Simulation summary

crystal; space group; case; theory; remark; result
OH-terminated amorphous Al2O3 (7.2 OH nm⁻²); -; "WCl5 adsorbed on a full inhibitor layer of acetic acid (bound by AcOH + OH* → C2H3O2* + H2O; 5.4 per nm²), supercell area of 1.11 nm²"; optB88-vdW//r2SCAN+rVV10; "not checked against measurements; one patch of a glass that a learned potential made; the reference layer relaxed to a lower form; the slab has a lower form"; adsorption energy of the intact molecule, negative when bound -1.40 eV
surface reaction Al(N(CH3)2)2(ads) + RhCl(CO)2(ads) → Al(N(CH3)2)2Cl(ads) + Rh(CO)2(ads) on Al/Rh-terminated RhAl(110); -; -; r2SCAN+rVV10//rev-vdW-DF2; this method puts whole depositions too far uphill; reaction energy for separately adsorbed reactants and products -0.91 eV
gas-phase dissociative ionization e⁻ + SnH3(SMe) → SnH3 + SMe⁺ + 2 e⁻; -; -; B2GP-PLYP-D3(BJ)//ωB97X-D3(BJ); not checked against measurements; thermochemical threshold at 0 K 12.04 eV
Si–N scission reaction between F⁻ and a water-solvated silicon nitride cluster (Si(NH2)3-NHSi(OH)3); -; microsolvated by 3 extra waters, 1 mol/L etchant, associative route; ωB97M-V/SMD//B3LYP-D4; this method missed its lab check; "ΔG(separated reactants → adduct Int4) at 25 °C 23.1 kJ mol⁻¹; Gibbs free energy of the fifth transition state (Si–N bond cleavage) relative to the separated reactants at 25 °C 30.9 kJ mol⁻¹; Gibbs free energy of the product complex relative to the separated reactants at 25 °C -33.2 kJ mol⁻¹"
OH-terminated amorphous TiO2 (4.1 OH nm⁻²); -; tricarbonyl(cycloheptatriene)molybdenum adsorbed, supercell area of 1.46 nm²; transition-state theory on rev-vdW-DF2//r2SCAN+rVV10; "not checked against measurements; one patch of a glass that a learned potential made"; "kB T² d ln k_des/dT for molecular desorption at 250 °C 0.76 eV; 150 °C rate constant for desorption as the intact molecule, as log10(k/s⁻¹) 9.2; 250 °C rate constant for desorption as the intact molecule, as log10(k/s⁻¹) 11.0; 350 °C rate constant for desorption as the intact molecule, as log10(k/s⁻¹) 12.2; 450 °C rate constant for desorption as the intact molecule, as log10(k/s⁻¹) 13.0"
dissociative attachment process e + AcOH → H + CH2C(O)OH⁻ in the gas phase; -; parent molecule: acetic acid; r2SCAN-D4//ωB97X-D3(BJ); not checked against measurements; thermochemical threshold at 0 K 2.37 eV
Al2Ti; Cmmm, no. 65; Ti_i defect, with lattice parameters ordered a < b; RPBE + transition-state theory with r2SCAN vibrations; "the same calculation in r2SCAN missed its lab check on diffusion in compounds; a lower path may exist"; log10 of the defect diffusion coefficient along the b axis in cm²/s at 300 °C -18.9
the gas-phase dissociation SnHBr3⁻ → SnBr3⁻ + H; -; -; ωB97M-V//ωB97X-D3(BJ); not checked against measurements; dissociation energy at 0 K 0.85 eV
MgCl2(10-14); -; reaction Mg(NMe2)2* → Mg vacancy + Mg(NMe2)2(g) at a top Mg atom (originally bonded to 5 Cl), 1.56 nm² cell; r2SCAN+rVV10; not checked against measurements; desorption energy of the etching product 4.24 eV
gaseous ReO3H; -; name: hydridotrioxorhenium; binary-encounter-Bethe (BEB) theory on Hartree-Fock orbitals with an ωB97M-V threshold; "not checked against measurements; Hartree-Fock's electronic state may differ from DFT's"; "total electron-impact ionization cross section Q_ion(200 eV) 6.70 Å²; total electron-impact ionization cross section Q_ion(500 eV) 4.26 Å²; total electron-impact ionization cross section Q_ion(1000 eV) 2.67 Å²"
polar dissociation of an isolated Co(CO)(NO) molecule to Co(NO)⁻ and CO⁺ by electron impact; -; -; CCSD(T)//ωB97X-D3(BJ); "not checked against measurements; some of this molecule's thresholds have a large triples correction"; thermochemical threshold at 0 K 14.72 eV
wurtzite GaN; P63mc; B on Ga's site next to interstitial F, charge -1, atom: N with 1 B at 1.63 Å and 3 Ga at 1.93 to 2.01 Å, 1.6 Å from the defect; HSE06 ΔSCF on r2SCAN geometries; such values missed their lab check; N 1s binding energy shift with respect to the pristine bulk -0.14 eV